Simulation summary

La7Pt2Au2 intermetallic in Imm2 / r2SCAN / density of states at the Fermi level with spin-orbit coupling 0.94 per eV per atom
Y2PtAl3 intermetallic in R-3m / r2SCAN / density of states at the Fermi level with spin-orbit coupling 0.52 per eV per atom / atomisation energy per atom including spin-orbit effects 4.87 eV atom⁻¹
Ni5Ir2Ga in Fmmm / r2SCAN / density of states at the Fermi level with spin-orbit coupling 1.05 per eV per atom
Pt2NiSn intermetallic in I4/mmm / r2SCAN / density of states at the Fermi level with spin-orbit coupling 0.41 per eV per atom
Y3NiPt2Pb3 intermetallic in P-62m / r2SCAN / density of states at the Fermi level with spin-orbit coupling 0.40 per eV per atom
BaPt2Zn3 intermetallic in P6/mmm / r2SCAN / density of states at the Fermi level with spin-orbit coupling 0.33 per eV per atom
W3Cr2 intermetallic in P4/mmm / r2SCAN / density of states at the Fermi level with spin-orbit coupling 0.46 per eV per atom / atomisation energy per atom including spin-orbit effects 5.81 eV atom⁻¹
HfTiMo14 in Cmmm / r2SCAN / density of states at the Fermi level with spin-orbit coupling 0.49 per eV per atom
Mg3PdAu12 in P4/mmm / r2SCAN / density of states at the Fermi level with spin-orbit coupling 0.29 per eV per atom
titanium niobium antimonide (TiNb5Sb2) in P-4m2 / r2SCAN / density of states at the Fermi level with spin-orbit coupling 0.97 per eV per atom
sodium thallium copper chloride (Na2TlCu2Cl6) in P-1 / r2SCAN+rVV10 / density of states at the Fermi level with spin-orbit coupling 0.46 per eV per atom
NiPd3Sb2 in Cmc21 / r2SCAN / density of states at the Fermi level with spin-orbit coupling 0.26 per eV per atom
Ba2AuZn3Al4 intermetallic in P-4m2 / r2SCAN / density of states at the Fermi level with spin-orbit coupling 0.47 per eV per atom
Cs2LiTlBr5 in Cmc21 / r2SCAN+rVV10 / density of states at the Fermi level with spin-orbit coupling 0.09 per eV per atom
Y2SbTe in R-3m / r2SCAN+rVV10 / density of states at the Fermi level with spin-orbit coupling 0.39 per eV per atom
tantalum zinc silicide (Ta4ZnSi) in I422 / r2SCAN / density of states at the Fermi level with spin-orbit coupling 0.54 per eV per atom / atomisation energy per atom including spin-orbit effects 6.40 eV atom⁻¹
MgTiCoIr intermetallic in F-43m / r2SCAN / density of states at the Fermi level with spin-orbit coupling 0.29 per eV per atom / atomisation energy per atom including spin-orbit effects 4.85 eV atom⁻¹
TiTaV4 in F-43m / r2SCAN / density of states at the Fermi level with spin-orbit coupling 1.92 per eV per atom / atomisation energy per atom including spin-orbit effects 5.12 eV atom⁻¹
PdPtCuGa intermetallic in F-43m / r2SCAN / density of states at the Fermi level with spin-orbit coupling 0.40 per eV per atom
Y8Sn3Te4Se in R-3m / r2SCAN+rVV10 / density of states at the Fermi level with spin-orbit coupling 0.26 per eV per atom
YMg5Ir intermetallic in Cmcm / r2SCAN / density of states at the Fermi level with spin-orbit coupling 0.37 per eV per atom / atomisation energy per atom including spin-orbit effects 3.02 eV atom⁻¹
calcium iridium phosphide (CaIr3P2) in C2/m / r2SCAN / density of states at the Fermi level with spin-orbit coupling 0.32 per eV per atom / atomisation energy per atom including spin-orbit effects 5.46 eV atom⁻¹
magnesium palladium antimonide (Mg2Pd9Sb) in P4/mmm / r2SCAN / density of states at the Fermi level with spin-orbit coupling 0.80 per eV per atom
Sc2Mn3Ir in C2/m / r2SCAN / density of states at the Fermi level with spin-orbit coupling 0.75 per eV per atom / atomisation energy per atom including spin-orbit effects 4.49 eV atom⁻¹
ZrCo4Pt intermetallic in F-43m / r2SCAN / density of states at the Fermi level with spin-orbit coupling 1.12 per eV per atom / atomisation energy per atom including spin-orbit effects 5.19 eV atom⁻¹
Ta2Rh2In intermetallic in I4/mmm / r2SCAN / density of states at the Fermi level with spin-orbit coupling 0.72 per eV per atom
nickel palladium tin silicide (Ni2Pd2SnSi) in P4mm / r2SCAN / density of states at the Fermi level with spin-orbit coupling 0.19 per eV per atom
SrPd2InSn intermetallic in P4/nmm / r2SCAN / density of states at the Fermi level with spin-orbit coupling 0.55 per eV per atom
RhPoAt in C2/m / r2SCAN+rVV10 / density of states at the Fermi level with spin-orbit coupling 0.28 per eV per atom
Ca2Pt6AsP in Pmmn / r2SCAN / density of states at the Fermi level with spin-orbit coupling 0.35 per eV per atom
MgZr6Bi2 intermetallic in P-62m / r2SCAN / density of states at the Fermi level with spin-orbit coupling 0.60 per eV per atom
RhInBi intermetallic in F-43m / r2SCAN / density of states at the Fermi level with spin-orbit coupling 0.41 per eV per atom